Simulation summary

amorphous phase of In-Ga-Zn-O with 1:3:6 cation stoichiometry, O atom (bonded to 1 Ga and 2 Zn; 3.23 Å from the defect) at an O vacancy holding one H (charge +1; as H on metal; the missing O was bonded to 2 Ga and 2 Zn; nearest metals Ga at 1.9 Å, Zn at 2.1 Å, Zn at 2.5 Å, Ga at 3.0 Å and Zn at 3.1 Å) by HSE06 on r²SCAN geometries (remark: such values missed their lab check; a learned potential made the glass) -> ¹⁷O quadrupole coupling C_Q (eQV_zz/h) 5.13 MHz
gallium arsenide (GaAs), point defect Rh_Ga by r2SCAN (remark: the spin is unsure) -> N_unpaired (q = +1) 1, N_unpaired (q = 0) 0.0, N_unpaired (q = -1) 1, Rh site-projected magnetic moment inside the PAW augmentation sphere, defect charge +1 0.44 μ_B, Rh site-projected magnetic moment inside the PAW augmentation sphere, defect charge -1 0.49 μ_B
complexation equilibrium [SnF₂(H₂O)₄]²⁺ + F⁻ ⇌ [SnF₃(H₂O)₃]⁺ + H₂O in water by ωB97M-V/SMD//B3LYP-D4 with 12 explicit outer waters plus a DLPNO-CCSD(T) correction found without them (remark: the same calculation in ωB97M-V/SMD missed its lab check; the method's mean absolute error on like measurements is 2.3 log units) -> lg K for complex formation at 25 °C 6.7
dissociative attachment process e + AuCl(CO) → Cl + Au(CO)⁻ in the gas phase by ωB97M-V//ωB97X-D3(BJ) (remark: not checked against measurements; unsure, as CCSD(T) disagrees) -> thermochemical threshold at 0 K 3.14 eV
aqueous-phase ligand exchange [Fe(NO₃)₂(H₂O)₄]⁺ + NO₃⁻ → [Fe(NO₃)₃(H₂O)₂] + 2 H₂O, ligand, in any protonation state: nitrate by r²SCAN-D4/SMD//B3LYP-D4 with no outer waters (remark: the same calculation in ωB97M-V/SMD missed its lab check; the method's mean absolute error on like measurements is 8.8 log units) -> lg K for complex formation at 25 °C 7.5
alpha-alumina, Va_Al–C_Al complex, charge +2, spin 2, about C1 symmetry, nucleus: O with 3 Al at 1.89 to 1.98 Å, with the most spin, mean of 2 alike by DD-PBE0 on HSE06 geometries (remark: the ground state is unsure) -> isotropic hyperfine parameter a for ¹⁷O -15.0 MHz, anisotropic ¹⁷O hyperfine coupling constant b (A∥ = a + 2b) -31.7 MHz, ¹⁷O NQCC -13.3 MHz, integrated spin magnetization in the atom's Voronoi volume 0.826 electrons
the gas-phase dissociative ionization e⁻ + BCl2(AsH3) → BCl2⁺ + AsH3 + 2 e⁻ by CCSD(T)//ωB97X-D3(BJ) (remark: not checked against measurements) -> thermochemical threshold at 0 K 7.71 eV
solution-phase equilibrium [MoOF₄(OH)]⁻ ⇄ [MoO₂F₄]²⁻ + H⁺ (solvent: water) by r²SCAN-D4/SMD//B3LYP-D4 with no outer waters and a literature proton hydration energy (remark: the same calculation in ωB97M-V/SMD missed its lab check; the method's mean absolute error on like measurements is 4.0 log units) -> acidity constant pK_a at 25 °C 0.6
Si–O bond-breaking reaction in aqueous HF etching of As-doped oxide, modeled by the Si(OH)₃-OAs(OH)₂ cluster, with 3 extra explicit water molecules and 1 M etchant, via an associative route by LC-ωPBE-D3(BJ)/SMD//B3LYP-D4 (remark: this method missed its lab check) -> ΔG of the reactant complex vs. separated reactants (25 °C) 18.7 kJ/mol, activation free energy from the separated reactants to the first transition state (Si–F bond formation) at 25 °C 50.4 kJ/mol, Gibbs energy of the addition intermediate at 25 °C measured from the isolated reactants 36.7 kJ/mol, Gibbs free energy of TS2 (Si–O bond cleavage with H transfer) relative to the separated reactants at 25 °C 40.6 kJ/mol, ΔG(separated reactants → product complex) at 25 °C 1.8 kJ/mol
tetragonal polymorph of Hf₀.₅Zr₀.₅O₂ (P42/nmc) with 6.25% of its cation sites taken by Sc and 6.25% by Ta, stress-free, Hf₁₄Zr₁₄Sc₂Ta₂O₆₄ SQS supercell, one configuration by r2SCAN (remark: not checked against measurements) -> one third of the trace of the optical dielectric tensor 4.93
gaseous NH2F, name: fluoroamine by r²SCAN-D4//ωB97X-D3(BJ) (remark: this method's mean absolute error is over its lab check's limit) -> vertical ionisation energy (VIE) 11.23 eV
amorphous InGaZnO4, H atom (neighbours Zn at 1.71 Å (which has 4 O), In at 2.21 Å (5 O); nearest O at 2.57 and 2.63 Å) with the most spin in its sphere at interstitial H (charge 0; as H on metal; nearest metals Zn at 1.7 Å, In at 2.2 Å, Ga at 2.7 Å, Ga at 3.1 Å and Ga at 3.2 Å) by HSE06 on r²SCAN geometries (remark: a learned potential made the glass; the structure isn't a minimum in HSE06; this form is never the stable one in HSE06) -> s-orbital spin population in the atom's PAW sphere 0.215 electrons